Computed values

[ωB97X-D3(BJ)] gaseous SeH(OSiMe3)⁺, doublet, cation of: hydrido(trimethylsiloxo)selenium: zero-point energy = 3.374 eV
[ωB97X-D3(BJ)] gaseous PtCl2(cod), name: dichloro(1,5-cyclooctadiene)platinum: zero-point energy = 5.143 eV
[ωB97X-D3(BJ)] gaseous La(SiMe3)Cl2, name: dichloro(trimethylsilyl)lanthanum: zero-point energy = 3.074 eV
[ωB97X-D3(BJ)] gaseous SbCl2(NEt2)⁺, doublet, cation of: dichloro(diethylamido)antimony (remark: the ion is at best metastable): zero-point energy = 3.853 eV
[ωB97X-D3(BJ)] gaseous Cr(CO)5(PH3)⁻, doublet, in loosely held pieces, anion of: pentacarbonyl(phosphine)chromium: zero-point energy = 1.810 eV
[ωB97X-D3(BJ)] gaseous VCpF⁺, triplet, cation of: (cyclopentadienyl)fluorovanadium: zero-point energy = 2.391 eV
[ωB97X-D3(BJ)] gaseous W(CO)5(thf)⁺, doublet, cation of: pentacarbonyl(tetrahydrofuran)tungsten: zero-point energy = 4.384 eV
[ωB97X-D3(BJ)] gaseous CoCp(CO)(OH2)⁻, doublet, in loosely held pieces, anion of: aqua(carbonyl)(cyclopentadienyl)cobalt: zero-point energy = 3.102 eV
[ωB97X-D3(BJ)] gaseous ScCp2(SH), name: bis(cyclopentadienyl)(sulfanyl)scandium: zero-point energy = 4.900 eV
[ωB97X-D3(BJ)] gaseous WF6(thf)⁺, doublet, in loosely held pieces, cation of: hexafluoro(tetrahydrofuran)tungsten: zero-point energy = 3.543 eV
[ωB97X-D3(BJ)] gaseous BMe3(OMe2)⁺, doublet, cation of: (dimethyl ether)trimethylboron: zero-point energy = 5.354 eV
[ωB97X-D3(BJ)] gaseous Zr(SiMe3)(OMe)3⁻, doublet, anion of: trimethoxo(trimethylsilyl)zirconium (remark: the ion is at best metastable): zero-point energy = 6.330 eV